Computed values

Cd6SeTe5 in P3m1 / LDA / ΔH_f -0.38 eV per atom
PbHg3Se2Te2 in Cm / LDA / atomic volume 30.5 Å^3/atom
In7NP6 in I-4m2 / HSE06 / density 4.972 g/cm³ / mean nearest-neighbour (NN) spacing 2.482 Å / cell length a 4.090 Å / c-axis lattice parameter 40.07 Å / mean distance between the indium site and the 4 closest atoms 2.500 Å
MgCu₂Te₂ in R3̄m / PBEsol (remark: doubtful) / static k value 17.4